Calculated properties

AM05 gives Be substituting for Cu in delafossite LaCuO2 (R-3m) (25% Be) a M_tot per cell of 0.970 μ_B and a maximum site-projected spin moment of 0.041 μ_B.
rev-vdW-DF2 predicts that the Hf_Sr defect in rock-salt strontium oxide (Fm-3m) (substitution level 1/16) (remark: doubtful: the moment doesn't fit the electron count, so bands are partly filled on this k-mesh) has a M_tot per cell of 0.517 μ_B and a maximum site-projected spin moment of 0.023 μ_B.
GGA-PBEsol gives the Mo_Nb defect in orthorhombic Cs5Nb2S4Cl9 (Immm) (substitution level 1/4) a M_tot per cell of 1 μ_B and a maximum site-projected spin moment of 0.575 μ_B.
TASK gives the Sb_Te (q = 0) defect (6-fold site) in a sheet of ordered BiSbSe1.5Te1.5 (supercell size: 20 atoms) a M_tot per cell of 1 μ_B and a maximum site-projected spin moment of 0.163 μ_B.
DFT-LDA gives the Hf_Mg defect (3-fold site) in low-pressure magnesium boron nitride (substitution level 1/18) (remark: doubtful) a M_tot per cell of 0.000 μ_B.
OFR2 predicts that the W_Mo defect in tetragonal vanadyl molybdate (VMoO5) (P4/n) (substitution level 1/4) (remark: doubtful) has a M_tot per cell of 3.781 μ_B.
SCAN predicts that the Ge_P defect in trigonal Mg3Pb3P2TeO14 (P321) (substitution level 1/4) (remark: doubtful: the moment doesn't fit the electron count, so bands are partly filled on this k-mesh) has a M_tot per cell of 0.842 μ_B and a maximum site-projected spin moment of 0.084 μ_B.
r2SCAN+D3(BJ)-ATM gives a neutral Ir vacancy in K2CuIrH6 (P-3m1) (60-atom cell) a M_tot per cell of 1 μ_B and a maximum site-projected spin moment of 0.185 μ_B.
r2SCANh predicts that the K_Ba defect (site 2 of 2) in trigonal Ba3ZrFe2O9 (P-3m1) (substitution level 1/9) has a M_tot per cell of 23 μ_B.
PBEsol+SOC gives the Hf_In defect in tetragonal AgInSiSe4 (I-4) (substitution level 1/5) a M_tot per cell of 0.915 μ_B, a maximum site-projected spin moment of 0.416 μ_B and a maximum absolute m_orb over all atomic sites of 0.109 μ_B.
vdW-DF-cx gives the Pt_Ag defect in rhombohedral CsRb2Ag3Bi2 (R-3m) (substitution level 1/12) a M_tot per cell of 0.993 μ_B and a maximum site-projected spin moment of 0.232 μ_B.
r²SCAN gives the Sn_Sb defect in hexagonal BaCuSb (P63/mmc) (substitution level 1/8) (remark: doubtful) a M_tot per cell of 0.333 μ_B and a maximum site-projected spin moment of 0.037 μ_B.
DFT-LDA predicts that Cu substituting for Ge (site 2 of 2) in Ge2Sb4S3Te5 (Cm) (1 in 6) (remark: doubtful) has a M_tot per cell of 0.007 μ_B and a maximum site-projected spin moment of 0.001 μ_B.
PBEsol+D3 gives the Cl_S defect (next to 3 Mg and 1 Zn) in hexagonal MgZn2S3 (P63mc) (16.7% Cl-doped) (remark: doubtful: the k-mesh, or the interpolation on it, may be too coarse) a M_tot per cell of 0.225 μ_B and a maximum site-projected spin moment of 0.023 μ_B.
DD-RSH-CAM gives the V_P (q = 0) defect (next to 1 B) in orthorhombic Ga3Al2B3P8 (P222) (supercell size: 32 atoms) (remark: doubtful) a M_tot per cell of 0.500 μ_B and a maximum site-projected spin moment of 0.057 μ_B.
TASK gives the V_Br (q = 0) defect in tetragonal barium tetrafluorobromate (BaBr2F8) (I-4) (supercell size: 44 atoms) a M_tot per cell of 3 μ_B and a maximum site-projected spin moment of 0.573 μ_B.
GGA-PBEsol predicts that the Bi_Se defect in tetragonal Ag2InBSe4 (I-4) (substitution level 1/16) has a M_tot per cell of 1 μ_B.
r²SCAN predicts that Si substituting for Al (next to 4 P) in Al4P3As (P-4m2) (1 in 16) (remark: doubtful) has a M_tot per cell of 0.481 μ_B and a maximum site-projected spin moment of 0.067 μ_B.
GGA-PBEsol predicts that the Fe_P defect in orthorhombic Ag3PSe4 (Pmn21) (substitution level 1/4) has a M_tot per cell of 3 μ_B and a maximum site-projected spin moment of 2.351 μ_B.
r²SCAN predicts that the V_Sb (q = 0) defect (site 1 of 4) in trigonal In2AlPSb2 (P3m1) (supercell size: 48 atoms) (remark: doubtful) has a M_tot per cell of 0.335 μ_B and a maximum site-projected spin moment of 0.029 μ_B.
r²SCAN predicts that the P_S defect (next to 6 Mg) in hexagonal MgPbSSe (P-6m2) (substitution level 1/8) (remark: doubtful: the moment doesn't fit the electron count, so bands are partly filled on this k-mesh) has a M_tot per cell of 0.889 μ_B and a maximum site-projected spin moment of 0.409 μ_B.
r²SCAN gives the C_O defect in rock-salt nickel oxide (substitution level 1/16) (remark: not the ground state) a M_tot per cell of 28 μ_B and a maximum site-projected spin moment of 1.696 μ_B.
r²SCAN predicts that the V_Cl (q = 0) defect in tetragonal Cs2TeCl4I2 (I4/mmm) (supercell size: 36 atoms) has a M_tot per cell of 1 μ_B and a maximum site-projected spin moment of 0.362 μ_B.
r²SCAN predicts that the Li_i (q = 0) defect in tetragonal LaZr2NbO8 (I-4) (supercell size: 24 atoms) has a M_tot per cell of 1 μ_B and a maximum site-projected spin moment of 0.338 μ_B.
DFT-LDA gives the V_P (q = 0) defect (site 2 of 2) in triclinic Al7P4As3 (P1) (supercell size: 28 atoms) (remark: doubtful: the moment doesn't fit the electron count, so bands are partly filled on this k-mesh) a M_tot per cell of 0.730 μ_B and a maximum site-projected spin moment of 0.040 μ_B.
SOGGA gives Mg substituting for W in CaWO4 (I41/a) (1 in 8) a M_tot per cell of 3.999 μ_B and a maximum site-projected spin moment of 0.672 μ_B.
r²SCAN predicts that the V_O (q = 0) defect in rhombohedral MgLa2MoO6 (R-3) (supercell size: 30 atoms) has a M_tot per cell of 8 μ_B.
r²SCAN predicts that the Bi_Te defect (next to 1 Cd and 3 Hg) in rhombohedral ordered Cd0.5Hg0.25Zn0.25Te (R3m) (substitution level 1/16) (remark: doubtful: the moment doesn't fit the electron count, so bands are partly filled on this k-mesh) has a M_tot per cell of 0.556 μ_B and a maximum site-projected spin moment of 0.132 μ_B.
r²SCAN predicts that the As_Cr (q = 0) defect in cubic CrAsTe (P213) (supercell size: 24 atoms) has a M_tot per cell of 21 μ_B and a maximum site-projected spin moment of 3.132 μ_B.
r2SCAN+D4 gives the I_S defect in triclinic AlPSSe3 (P1) (substitution level 1/8) a M_tot per cell of 1 μ_B and a maximum site-projected spin moment of 0.248 μ_B.
GGA-PBEsol predicts that the Si_Al defect (site 5 of 8) in trigonal ordered AlP0.5As0.5 (P3m1) (substitution level 1/32) (remark: doubtful: the moment doesn't fit the electron count, so bands are partly filled on this k-mesh) has a M_tot per cell of 0.776 μ_B and a maximum site-projected spin moment of 0.096 μ_B.
GGA-PBEsol gives the F_O defect (site 4 of 12) in triclinic BaPdI4O12 (P1) (4.17% F-doped) a M_tot per cell of 1 μ_B.